Simulation summary

Compound, Space group, Method, Result, experiment
tetragonal BaGeRuZn₂, P4/mmm, r2SCAN, absorption of a small sphere in water (400 to 700 nm) 10 μm²/μm³; absorption of a small sphere in water (700 to 1350 nm) 3.0 μm²/μm³, -
tetragonal In₂LaSr, P4/mmm, r2SCAN, elastic constant (C11) 79.1 GPa; elastic constant (C12) 7.7 GPa; elastic constant (C13) 35.2 GPa; elastic constant (C33) 55.3 GPa; elastic constant (C44) 36.2 GPa; elastic constant (C66) 10.3 GPa, -
Ag2Au4In, I4/mmm, r2SCAN, absorption of a small sphere in water (400 to 700 nm) 27 μm²/μm³; absorption of a small sphere in water (700 to 1350 nm) 1.7 μm²/μm³, -
monoclinic C₁₂H₁₆ClN, P2₁, r2SCAN+rVV10, electron density of states mass 13 m_e; effective density of conduction states at 300 K 1.2e+21 per cm³; distance to the next conduction band 0.00 eV; hole mass 5.0 m_e; hole density of states mass 4.6 m_e; effective density of valence states at 300 K 2.4e+20 per cm³, -
C26H28Cl2CuN4O8, P-1, r2SCAN+rVV10, "electrons per atom (filled shells, C 2p) 2.6; band centre from the valence band top (filled shells, C 2p) -5.61 eV; electrons per atom (filled shells, O 2p) 4.7; band centre from the valence band top (filled shells, O 2p) -4.04 eV; electrons per atom (filled shells, Cl 3p) 5.7; band centre from the valence band top (filled shells, Cl 3p) -1.55 eV", -
tetragonal Ba₂Bi₃LiPd₄, P4̄m2, r2SCAN+rVV10, colour CIELAB (L*) 72; colour CIELAB (a*) 4; colour CIELAB (b*) 6; colour CIELAB (C*) 7, -
tetragonal ZnZr₃, P4/mmm, r2SCAN, shear modulus 40.4 GPa; Young's modulus 107 GPa; Poisson ratio 0.32; density 6.69 g/cm³; hydrostatic bulk modulus 99.5 GPa; universal anisotropy index 2.0, -
orthorhombic LaPS, Pnma, r2SCAN, interband ε2 (0.5 eV) 11; interband ε2 (0.75 eV) 6.9; interband ε2 (1 eV) 5.2; interband ε2 (1.25 eV) 5.4; interband ε2 (1.5 eV) 4.6; interband ε2 (2 eV) 4.8, -
Tl3MnBr5, I4/mcm, HSE06, sizes of the largest moments within atomic spheres (Mn) 4.41 μB, -
orthorhombic O, Fmmm, r2SCAN+rVV10, calculated least direct gap 2.53 eV, -
monoclinic Al₂CaO₄, P2₁, r2SCAN shifted to the HSE06 gap, refractive index at long wavelengths 1.63; electronic permittivity 2.66; refractive index at 589 nm 1.65; birefringence at long wavelengths 0.013; birefringence at 589 nm 0.013; Abbe number 60, "Al2CaO4 (P21/c): refractive index 1.643 (at 589 nm), size of the birefringence 0.02 (single crystal, at 589 nm)"
Heusler AlCu₂Hf, Fm3̄m, r2SCAN, "electrons per atom (filled shells, Cu 3d) 9.6; band centre from the Fermi level (filled shells, Cu 3d) -4.06 eV; electrons per atom (filled shells, Hf 5d) 3.4; band centre from the Fermi level (filled shells, Hf 5d) -3.13 eV; electrons per atom (filled shells, Al 3p) 2.7; band centre from the Fermi level (filled shells, Al 3p) -3.68 eV", -
monoclinic Au₃LaPd₉, C2/m, r2SCAN, field gradient Vzz (La) -0.63 ×10²¹ V/m²; field gradient's asymmetry (La) 0.50; quadrupole coupling size (La) 3.12 MHz; highest NQR line (La) 0.650 MHz, -
BiPoI, P3m1, r2SCAN+rVV10 shifted to the HSE06 gap, refractive index at 589 nm (across c) 5.28; refractive index at 589 nm (along c) 4.43, -
monoclinic BeHO₅Pu, C2/c, r2SCAN shifted to the HSE06 gap, refractive index at 589 nm (at 57° from c) 2.05; refractive index at 589 nm (along b) 2.27; refractive index at 589 nm (at 33° from a) 2.44, -
tetragonal CrIrTi₂, P4/mmm, r2SCAN, interband ε2 (3 eV) 24; interband ε2 (5 eV) 15, -
tetragonal BiCuPd₂, P4/mmm, r2SCAN, "electrons per atom (filled shells, Pd 4d) 9.4; band centre from the Fermi level (filled shells, Pd 4d) -2.69 eV; electrons per atom (filled shells, Cu 3d) 9.8; band centre from the Fermi level (filled shells, Cu 3d) -2.06 eV; electrons per atom (filled shells, Bi 6s) 1.8; band centre from the Fermi level (filled shells, Bi 6s) -10.63 eV", -
monoclinic Li₃Pu₂ScTe₆, C2/m, r2SCAN+rVV10, field gradient Vzz (Sc) -0.44 ×10²¹ V/m²; field gradient's asymmetry (Sc) 0.04; quadrupole coupling size (Sc) 2.32 MHz; highest NQR line (Sc) 0.497 MHz, -
monoclinic GeLi₂Se₄Zn, Pc, r2SCAN, "band centre from the valence band top (filled shells, Se 4p) -1.80 eV", -
C6H10Cl2N2, C2/c, r2SCAN+rVV10, quadrupole coupling size (Cl) 6.39 MHz; highest NQR line (Cl) 3.29 MHz, -
hexagonal Te₂WY₆, P6̄2m, r2SCAN+rVV10, absorption of a small sphere in water (400 to 700 nm) 21 μm²/μm³; absorption of a small sphere in water (700 to 1350 nm) 5.2 μm²/μm³, -
rhodonite (MnO₃Si), -, r2SCAN+U, elastic constant (C44) 51.9 GPa; elastic constant (C55) 43.2 GPa; elastic constant (C66) 39.7 GPa; elastic constant (C14) 7.9 GPa; elastic constant (C15) 14.0 GPa; elastic constant (C16) 10.1 GPa, -
tetragonal Ag₃Ba₂Sb₄Sc, P4̄m2, r2SCAN+rVV10, shear modulus 21.8 GPa; Young's modulus 57.8 GPa; Poisson ratio 0.32; density 6.77 g/cm³; hydrostatic bulk modulus 53.9 GPa; universal anisotropy index 0.30, -
monoclinic Cl₆Co₂KLi, C2/c, r2SCAN+U+rVV10, nearest neighbours (Co–Cl) 2.26 Å; nearest neighbours (Li–Cl) 2.37 Å; nearest neighbours (K–Cl) 3.11 Å, -